First-principles data

[r²SCAN on r²SCAN+rVV10 geometries] bare Pt(111), C atom (bonded to H, 2 C and Hf; one of 5 alike) of intact adsorbed HfCp(NMe2)3, coverage 0.94 per nm²: initial-state Bader charge of C (no core hole) = -0.17 e, range (max − min) of C 1s shifts over like atoms in the initial-state approximation = 0.10 eV
[r²SCAN+rVV10] Co(0001) surface, no adsorbates or surface termination groups, reaction NMe2* + H* → HNMe2 (ligand's removal by adsorbed hydrogen; following HNMe2 → NMe2* + H*), 0.84 nm² cell (remark: not checked against measurements): forward reaction barrier, E_a,fwd = 1.24 eV, activation energy of the reverse reaction starting from the adsorbed products = 1.15 eV, max(E_j − E_i) over all states i and later states j of the reaction path, including the desorbed state = 1.31 eV
[RPBE + transition-state theory with a kT/h prefactor] an O vacancy near the interface of SiO2 on relaxed Si0.5Ge0.5(001), 0.1 Å into the Si0.5Ge0.5 from interface 1, total charge 0, reaction: Si-Si + H2 → Si-H + H-Si (remark: one path at one site in one model; not checked against measurements): base-10 logarithm of the reverse rate constant (s⁻¹) including zero-point energy at 125 °C = -5.9, base-10 logarithm of the reverse rate constant (s⁻¹) including zero-point energy at 400 °C = 2.0
[ωB97M-V//r²SCAN+rVV10] fivefold site on the (100) surface of ScF3, ligand transfer F* + HCl → Cl* + HF, which hands Cl to a top Sc atom (originally bonded to 5 F), 1.62 nm² cell (remark: r2SCAN+rVV10 missed its lab check on barriers; a barrierless path may exist; a higher saddle may lie on the way; a lower path may exist; a more strongly bound state lies off this path; the saddle covers only a later part of the step; the saddle may be that of another motion): largest cumulative energy rise from any state to a later one on the reaction and desorption pathway = 0.88 eV
[PBEsol ΔSCF on r²SCAN+rVV10 geometries] a-Si3N4 with 4.3 NH2 sites and 4.3 NH sites per nm² of surface, O atom (in C11H20O2; bonded to H and C; donating an H bond to O) of reacted 2,2,6,6-tetramethyl-3,5-heptanedione (enol) (inserted into a surface Si-N bond), coverage 0.43 per nm² (remark: its lab check passed, but had no case like this; one small patch, and a learned potential made the glass; the surface is metastable, as it has a lower form; other products may be lower): binding energy E_b of the oxygen 1s level with respect to the vacuum level of the surface without adsorbates (calibrated to one measured line) = 536.80 eV
[r²SCAN-D4//ωB97X-D3(BJ)] gas-phase ligand exchange Hf(N(CH3)2)4 + SiH2Cl2 → Hf(N(CH3)2)3Cl + SiH2ClN(CH3)2 (remark: not checked against measurements; a far lower saddle may exist): relative enthalpy ΔH of the singlet TS in step 2 of 2 at 298 K (separated reactants as zero) = -45.2 kJ mol⁻¹
[HSE06 ΔSCF on r²SCAN+rVV10 geometries] a-Al2O3 functionalized with OH at 7.2 groups/nm², N atom (bonded to 2 C and Zr) of intact adsorbed ZrCp(NMe2)3, coverage 0.45 per nm² (remark: its lab check passed, but had no case like this; one small patch, and a learned potential made the glass; the surface is metastable, as it has a lower form; at best metastable, as a reacted form is lower; a bond of the surface opens): binding energy E_b of the nitrogen 1s level with respect to the vacuum level of the surface without adsorbates (calibrated to one measured line) = 403.47 eV
[rev-vdW-DF2] dissociation of adsorbed CH2CHCH into adsorbed CH2CCH and H on Rh(100) (remark: this method missed its lab check): forward activation barrier from the adsorbed reactant = 0.24 eV
[r²SCAN+rVV10] vacancy of B beside O on N's site in free-standing monolayer h-BN (remark: the conduction band edge is a weakly bound state; an unsure charge correction; such values missed their lab check): E_c − ε(-/2-) = -0.58 eV
[HSE06] AlGa3P4 (space group P-43m, cubic), O at an interstitial site, an ordered alloy: r_min(O–Al), charge state q = -2 = 1.84 Å
[rev-vdW-DF2] bare Ir(111), band of the Si-Cl stretch of Cl bonded to Ir and Si (mixed with the symmetric Ir-Si stretch of SiH bonded to Cl and two Ir; the higher in wavenumber of 2 such; one mode per cell) at the reacting site before the step SiH2Cl* → SiH2* + Cl* (earlier: SiH2Cl2 dissociates at its bond to Cl), 1.0 nm² cell (remark: such values missed their lab check in r2SCAN+rVV10; one H had left the Si atom beforehand, which the equation doesn't show): wave number (harmonic) = 451 cm-1
[TASK] near-interface carbon interstitial in SiO2/4H-SiC(1-100), 1.0 Å into the amorphous SiO2 from interface 2, bonded to 1 C + 1 O at charge +2, bonded to 1 C + 1 O + 1 Si at charge -2 (remark: one site in one model; one charge is only metastable; not converged with the cell's size; the same calculation in HSE06 missed its lab check): E(-1/-2) − E_V in terms of the 4H-SiC valence band edge = 3.83 eV
[r²SCAN+rVV10] polar orthorhombic (Pca21) ZrO2 with Y on 12.5% of the cation sites and compensating vacancies on 3.12% of the O sites, (001) film at -2% biaxial strain, one quasi-random Zr28Y4O62 cell, single domain, axis 1 the long one and 3 along the polarization as counted from fluorite (remark: not checked against measurements; a more distorted form of the stress-free polar phase is lower; linear only in small strains): elastic modulus C44 = 67 GPa, elastic modulus C55 = 68 GPa, elastic modulus C66 = 108 GPa
[HSE06 on r²SCAN geometries] In-Ga-O in the amorphous phase (In:Ga at. ratio 1:5), O atom (bonded to 3 Ga at 1.87 to 2.00 Å), defect-free, quenched sample 7 (remark: such values missed their lab check; a learned potential made the glass): ¹⁷O C_Q = 3.50 MHz
[binary-encounter-Bethe (BEB) theory on G0W0 levels//ωB97X-D3(BJ)] gaseous SiH2(OH), name: dihydrido(hydroxo)silicon (remark: this method missed its lab check): peak value of the total electron ionisation cross-section Q_ion = 6.09 Å²
[LAK on r²SCAN geometries] InAs:Ca (F-43m, [Ca] = 1.1×10²¹ cm⁻³, 6.25% of the In sublattice), periodic array of neutral dopants, at the undoped r2SCAN+rVV10 lattice, no spin-orbit coupling (remark: the same calculation in HSE06 missed its lab check): blue shift of the absorption edge = 0.690 eV, m*_h,opt = 0.681 m₀, intraband plasma frequency = 1.50 eV
[HSE06-D3(BJ)//r²SCAN+rVV10 with a CCSD(T) cluster correction] (101) surface of α-cristobalite SiO2 with 4.9 fluorine atoms per square nanometer, etch step (*O)2SiF2 + Cl2(g) → (*O)SiClF2 + *OCl (Cl2 breaking the Si-O back bond; once the site has reacted with 1 HF), 1.63 nm² cell (remark: not checked against measurements): reactant adsorption energy (negative if bound) = -0.26 eV, ΔE_rxn from isolated reactants to product = 1.18 eV
[r²SCAN molecular dynamics] clean ZrN(100) surface, recoil ejection of Zr from the surface, kick along the outward normal to the Zr atom, which has 5 Zr-N bonds to the surface and lies 0.14 Å below the highest atom, 0.84 nm² cell at 0 K (remark: not checked against measurements; the free atom's calculated spin isn't the real one's): estimated residual outward kinetic energy of Zr after escape, for a recoil energy of 10.39 eV = 0.40 eV, estimated residual outward kinetic energy of Zr after escape, for a recoil energy of 13.89 eV = 3.94 eV
[r2SCAN] HfO2 (space group Pca21), C on O's site next to Si on Hf's site, charge +1, at a 4-fold site of O, C1 symmetry, atom: the defect's Si, with 3 O and 1 C as neighbours: on-site force constant along the stiffest axis (all other atoms fixed) = 40.9 eV/Å², intermediate principal value of the onsite force-constant tensor Φ_ii (all other atoms clamped) = 38.2 eV/Å², smallest eigenvalue of the on-site force-constant matrix with all other atoms held fixed = 27.8 eV/Å²
[RPBE//rev-vdW-DF2] reaction Ru(acac)* → Ru* + acac* on Al/Ru-terminated RuAl(110), acac: acetylacetonate: forward activation barrier from the adsorbed reactant = 0.69 eV
[HSE06 on r²SCAN geometries] SiC (space group F-43m, cubic), nitrogen on the silicon sublattice at the Si-core 90° Shockley partial dislocation, Burgers vector 1/6⟨112⟩, line along ⟨110⟩, glide plane (111), core structure: glide set, with the double-period reconstruction, one defect per 12.3 Å of line (remark: not checked against measurements): thermodynamically stable defect charge state at the core, midgap Fermi level = 1 e, stable q (bulk site, E_F − E_V = E_g/2) = 1 e, (+1/0) transition level above the bulk valence band maximum for the defect at the dislocation core = 1.20 eV, (0/-1) transition level above the bulk valence band maximum for the defect at the dislocation core = 1.94 eV, ε(+1/0) − E_VBM in the bulk = 1.86 eV, ε(0/-1) − E_VBM in the bulk = 2.19 eV
[HSE06 on r²SCAN geometries] amorphous indium gallium zinc oxide with an atomic ratio of In:Ga:Zn = 3:1:1, O atom (bonded to 1 In, 1 Ga and 1 Zn at 1.87 to 2.13 Å), defect-free, quenched sample 7 (remark: such values missed their lab check; a learned potential made the glass): ¹⁷O C_Q = 4.48 MHz
[rev-vdW-DF2//r²SCAN+rVV10] SrO-ended tetragonal SrTiO3(001) after HF adsorption at 5.0 per nm² on the bare surface, removal of one surface atom as H2O(g), 1.21 nm² cell (remark: not checked against measurements; a rebuilt layer, which a real surface needn't reach; an upper bound): lowest removal energy found among the sites, with any ligands supplied by the surface = 1.23 eV
[ωB97M-V/C-PCM//B3LYP-D4] acid hydrolysis of the Ga–As bond in the GaAs cluster model Ga(OH)2(H2O)-AsH2 by aqueous H3O⁺, 4 further explicit waters, etchant at 1 mol/L, hydrolysis (remark: this method missed its lab check; includes the metal's uptake of water; the metal may hold too few waters): free energy of the product complex with respect to the isolated reactants at 25 °C = 2.0 kJ mol⁻¹